Calculated properties

Formula	Case	Method	Remark	Activation barrier from the adsorbed reactant [eV]	Reverse activation barrier from the separately adsorbed products [eV]
reaction CH3OH* → CH3O* + H* on Rh(211) precovered with 1.7 hfac per nm²	1.78 nm² cell, hfac: hexafluoroacetylacetonate	r2SCAN+rVV10//rev-vdW-DF2	the same calculation in rev-vdW-DF2 missed its lab check on clean surfaces' barriers; the layer has a lower arrangement that the search missed; the search may have missed a lower arrangement of the layer; the slab's lower magnetic state isn't used	1.11	1.26